Computed values

PbK2O2 in P-1
functional: G₀W₀@r2SCAN (with r2SCAN's spin-orbit coupling added)
theoretical direct QP gap (G₀W₀+SOC): 3.55 eV
theoretical minimum direct gap minus fundamental gap from G0W0 with spin-orbit coupling: 0.00 eV

Bi2Si3O12B2 in I213
functional: G₀W₀@r2SCAN (with r2SCAN's spin-orbit coupling added)
theoretical direct QP gap (G₀W₀+SOC): 6.07 eV
theoretical minimum direct gap minus fundamental gap from G0W0 with spin-orbit coupling: 0.04 eV